Simulation summary

Calculations on ScSiBi4 [P-1] with r2SCAN+rVV10 yield a net spin moment of 0.00 μ_B/atom.

In experiments on CoSi2 (Fm-3m), the Young's modulus is 160 GPa. With r²SCAN, we obtain for CaF2-type cobalt disilicide a shear modulus μ of 80 GPa and an E of 212 GPa.

With r²SCAN, we obtain for Ni15S32 [C2/m] an E_form of -0.39 eV/atom.

Calculations on Mo2Re2H3(10-10) [P-3m1] with r²SCAN yield an electron work function of 4.62 eV.

With r²SCAN, we obtain for PtAu2MoO6 [P21/m] (spin-unpolarized) an atomic volume of 14.8 Å^3/atom.

With r2SCAN+rVV10, we obtain for CuTiO2(TeO3) [P-1] an E_form of -1.82 eV/atom.

Calculations on SrLaYHfO6 [P21] with derived from the RPA on formation and cohesion (on r2SCAN's orbitals) yield a random-phase approximation (RPA) formation energy E_f normalized per O atom of -6.18 eV.

Calculations on NiTa3Nb2N6 [P-6m2] with r²SCAN yield a theoretical density of 10.84 g/cm³, an E_compound − E_competing phases of 167 meV atom⁻¹, a cohesive energy E_c of 6.89 eV/atom and a total density of states (TDOS) at E_F of 0.35 per eV per atom.

Calculations on Ti4VMoC3N3 [P63/mmc] with r²SCAN yield a B_0 of 303 GPa.

With PBEsol, we obtain for MnNi3 [P63/mmc] a B_0 of 196 GPa.

With r2SCAN+rVV10, we obtain for Sb14B19N19Te14S7 [P3] an E_form of -0.79 eV/atom.

Calculations on ThMn4Sb12 [Im-3] with r²SCAN yield an E_form of -0.15 eV/atom.